HSE06 (partly with r²SCAN force constants) + T-matrix and Boltzmann transport gives a nickel-for-silicon substitution in 4H-SiC (4H polytype, hexagonal silicon site, q = -2, 2 unpaired spins, without phonon-carrier scattering, defect density 1e20 cm⁻³, orientation-averaged) (remark: the same calculation in r2SCAN missed its lab check on dopants that give free carriers; the defect's scattering is probably a little low; leaves out scattering by the defect's spin or reorientation; from a small supercell, whose images affect the defect strongly) a LTC at room temperature with the defect modelled solely by changes in interatomic force constants of 216 W/m·K.

HSE06 (partly with r²SCAN force constants) + T-matrix and Boltzmann transport predicts that an yttrium-for-indium substitution in bixbyite In2O3 (In(C2) site, q = +2, without phonon-carrier scattering, n_def = 1e20 cm⁻³) (remark: the same calculation in r2SCAN missed its lab check on dopants that give free carriers; the defect's scattering is probably a little low) has a LTC at room temperature with the defect modelled solely by changes in interatomic force constants of 11.0 W/m·K.

HSE06 (partly with r²SCAN force constants) + T-matrix and Boltzmann transport predicts that a gold-for-gallium substitution in monoclinic Ga2O3 (oct. Ga site, uncharged, defect conc. 1E20/cm³, cell edges a > c > b) (remark: the same calculation in r2SCAN missed its lab check) has a lattice contribution to the thermal conductivity parallel to a at room temperature of 10.4 W/m·K, a b-axis lattice thermal conductivity κ_lat at room temperature of 15.9 W/m·K and a κ_lat normal to the ab plane at room temperature of 13.6 W/m·K.

HSE06 (partly with r²SCAN force constants) + T-matrix and Boltzmann transport predicts that Pb on Zn's site in ZnInGaO4 (space group R3m) (ordered model, charge +2, no free-carrier scattering, 1e20 defects/cm³, averaged over directions) (remark: the same calculation in r2SCAN missed its lab check on dopants that give free carriers; the defect's scattering is probably a little low; the real, disordered material conducts heat much less well) has a LTC at room temperature with the defect modelled solely by changes in interatomic force constants of 21.7 W/m·K.

r²SCAN + T-matrix and Boltzmann transport gives the platinum interstitial in beta-Si3N4 (neutral defects, 1 × 10²⁰ cm⁻³, directionally averaged) (remark: this method missed its lab check; may not be converged in the phonon mesh; the change in the bonds probably reaches beyond the atoms calculated; this method makes the pure crystal's conductivity far too high) a κL (300 K, boundary MFP 20 nm) of 20.6 W/m·K, a κL (300 K, boundary MFP 100 nm) of 45.6 W/m·K and a κL (300 K, boundary MFP 1000 nm) of 80.2 W/m·K.

r²SCAN + T-matrix and Boltzmann transport predicts that a manganese-for-aluminum substitution in zinc-blende AlSb (charge state -1, 5 unpaired electrons, free-carrier scattering neglected, defect concentration 1 × 10²⁰ cm⁻³) (remark: this method missed its lab check on dopants that give free carriers; leaves out scattering by the defect's spin or reorientation) has a κ_lat at room temperature with the defects modeled as pure mass disorder of 54.8 W/m·K.